First-principles data

low-density amorphous InGaZnO₄ (5.24 g/cm³), Zn atom (bonded to 4 O; 3.02 Å from the defect) at an O vacancy holding one H (charge -1; as H on metal; the missing O was bonded to 2 Ga and 1 Zn; nearest metals Ga at 1.4 Å, Ga at 1.4 Å, Zn at 1.9 Å, Ga at 3.8 Å and In at 3.8 Å) by LAK on r2SCAN geometries (remark: such values missed their lab check; a learned potential made the glass; metals trap two of the electrons, and in HSE06 such forms are almost never as stable as charge +1; the sign means little, as η is near 1) => ⁶⁷Zn quadrupolar coupling constant C_Q 24.3 MHz
amorphous In-Ga-Zn oxide (In:Ga:Zn = 3:1:2), Zn atom (bonded to 4 O; 3.92 Å from the defect) at interstitial H (charge -1; as a hydroxyl; nearest metals In at 2.3 Å, In at 2.4 Å, In at 2.4 Å, In at 2.8 Å and In at 2.9 Å) by HSE06 on r2SCAN geometries (remark: such values missed their lab check; a learned potential made the glass; it may ionize in a larger cell; metals trap two of the electrons, and in HSE06 such forms are almost never as stable as charge +1) => ⁶⁷Zn quadrupolar coupling constant C_Q -20.8 MHz
In-Zn-O in the amorphous phase (In:Zn at. ratio 1:3), Zn atom (bonded to 5 O; 2.70 Å from the defect) at interstitial H (charge +1; as a hydroxyl; nearest metals Zn at 2.5 Å, Zn at 2.5 Å, Zn at 2.6 Å, Zn at 2.6 Å and Zn at 2.6 Å) by LAK on r2SCAN geometries (remark: such values missed their lab check; a learned potential made the glass; includes a lasting rearrangement of the glass) => ⁶⁷Zn quadrupolar coupling constant C_Q -16.7 MHz
a-In–Ga–Zn–O with cation ratio In:Ga:Zn = 1:3:6, Zn atom (bonded to 4 O; 3.68 Å from the defect) (the lower in coupling of 2 such) at an O vacancy holding one H (charge -1; as H on metal; the missing O was bonded to 1 Ga and 3 Zn; nearest metals Zn at 1.4 Å, Zn at 1.4 Å, Zn at 1.6 Å, Zn at 3.4 Å and Zn at 3.4 Å) by r2SCAN (remark: such values missed their lab check; a learned potential made the glass; metals trap two of the electrons, and in HSE06 such forms are almost never as stable as charge +1) => ⁶⁷Zn quadrupolar coupling constant C_Q 19.5 MHz, asymmetry ηQ of the quadrupole coupling tensor 0.34